{"compound": "amorphous oxide of In and Zn in the atomic ratio 1:5", "system": "Zn atom (bonded to 4 O; to 5 O without the defect; 2.95 Å from the defect) at an O vacancy holding one H (charge -1; as H on metal; the missing O was bonded to 2 In and 1 Zn; nearest metals In at 1.7 Å, Zn at 1.8 Å, In at 2.6 Å, Zn at 2.8 Å and In at 3.0 Å)", "method": "HSE06 on r²SCAN geometries", "remark": "such values missed their lab check; a learned potential made the glass; it may ionize in a larger cell; metals trap two of the electrons, and in HSE06 such forms are almost never as stable as charge +1", "C_Q(⁶⁷Zn) [MHz]": 18.3}
{"compound": "amorphous oxide of Ga and Zn in the atomic ratio 1:5", "system": "Zn atom (neighbours O at 1.91, 1.99 and 2.05 Å; H at 1.69 Å; nearest metal Ga at 2.89 Å; 1.69 Å from the defect) at an O vacancy holding one H (charge -1; as H on metal; the missing O was bonded to 1 Ga and 3 Zn; nearest metals Ga at 1.6 Å, Zn at 1.7 Å, Zn at 2.1 Å, Zn at 2.2 Å and Zn at 3.0 Å)", "method": "LAK on r²SCAN geometries", "remark": "such values missed their lab check; a learned potential made the glass; it may ionize in a larger cell; metals trap two of the electrons, and in HSE06 such forms are almost never as stable as charge +1", "C_Q(⁶⁷Zn) [MHz]": -16.6, "asymmetry parameter of the nuclear quadrupole interaction": 0.82}
{"compound": "amorphous Ga-Zn oxide (Ga:Zn = 1:1)", "system": "Zn atom (bonded to 4 O; 3.82 Å from the defect) at an O vacancy holding one H (charge -1; as H on metal; the missing O was bonded to 2 Ga and 1 Zn; nearest metals Zn at 1.7 Å, Ga at 1.7 Å, Ga at 2.1 Å, Zn at 3.4 Å and Ga at 3.5 Å)", "method": "r²SCAN", "remark": "such values missed their lab check; a learned potential made the glass; metals trap two of the electrons", "C_Q(⁶⁷Zn) [MHz]": 26.6, "asymmetry parameter of the nuclear quadrupole interaction": 0.50}
{"compound": "non-crystalline In–Ga–Zn oxide with [In]:[Ga]:[Zn] = 1:4:1", "system": "Zn atom (bonded to 4 O; 3.57 Å from the defect) at an O vacancy with one H 2.0 Å away (charge -1; as H on metal; the missing O was bonded to 1 In and 2 Ga; the metals nearest to the vacant site are Ga at 1.5 Å, In at 1.6 Å, Ga at 2.3 Å, Ga at 3.3 Å and Zn at 3.6 Å)", "method": "LAK on r²SCAN geometries", "remark": "such values missed their lab check; a learned potential made the glass; metals trap two of the electrons, and in HSE06 such forms are almost never as stable as charge +1", "C_Q(⁶⁷Zn) [MHz]": 31.7}
{"compound": "non-crystalline In–Ga–Zn oxide with [In]:[Ga]:[Zn] = 3:1:1", "system": "Zn atom (bonded to 4 O; 2.73 Å from the defect) at an O vacancy with one H 2.1 Å away (charge -1; as H on metal; the missing O was bonded to 1 In and 3 Zn; the metals nearest to the vacant site are Zn at 1.6 Å, Zn at 1.9 Å, In at 2.0 Å, Zn at 2.7 Å and Zn at 3.3 Å)", "method": "r²SCAN", "remark": "such values missed their lab check; a learned potential made the glass; it may ionize in a larger cell; metals trap two of the electrons, and in HSE06 such forms are almost never as stable as charge +1", "C_Q(⁶⁷Zn) [MHz]": 27.2, "asymmetry parameter of the nuclear quadrupole interaction": 0.13}
{"compound": "amorphous oxide of In and Zn in the atomic ratio 2:1", "system": "Zn atom (bonded to 4 O; 3.48 Å from the defect) at interstitial H (charge -1; as H on metal; nearest metals In at 1.8 Å, In at 1.9 Å, Zn at 2.6 Å, In at 3.2 Å and Zn at 3.5 Å)", "method": "HSE06 on r²SCAN geometries", "remark": "such values missed their lab check; a learned potential made the glass; usually not the lowest form at this charge", "C_Q(⁶⁷Zn) [MHz]": -13.6}
{"compound": "non-crystalline In–Ga–Zn oxide with [In]:[Ga]:[Zn] = 5:1:6", "system": "Zn atom (bonded to 4 O; 2.41 Å from the defect) at interstitial H (charge -1; as a hydroxyl; nearest metals Zn at 2.4 Å, In at 2.4 Å, Zn at 2.4 Å, In at 2.5 Å and Zn at 2.9 Å)", "method": "HSE06 on r²SCAN geometries", "remark": "such values missed their lab check; a learned potential made the glass; the structure isn't a minimum in HSE06; it may ionize in a larger cell; metals trap two of the electrons, and in HSE06 such forms are almost never as stable as charge +1", "C_Q(⁶⁷Zn) [MHz]": -19.6}
{"compound": "non-crystalline In–Ga–Zn oxide with [In]:[Ga]:[Zn] = 3:2:1", "system": "Zn atom (bonded to 4 O; 3.29 Å from the defect) at an O vacancy holding one H (charge +1; as H on metal; the missing O was bonded to 1 In, 2 Ga and 1 Zn; nearest metals Ga at 1.8 Å, In at 2.0 Å, Ga at 2.6 Å, Zn at 3.1 Å and Ga at 3.2 Å)", "method": "HSE06 on r²SCAN geometries", "remark": "such values missed their lab check; a learned potential made the glass", "C_Q(⁶⁷Zn) [MHz]": 26.8}